Computed values

DFT-r2SCAN predicts that bcc W(110) surface with one Si adatom per surface cell (114 Å² surface supercell) has a mean W-Si bond length at the interface with the substrate, added-atom bonds only of 2.61 angstrom.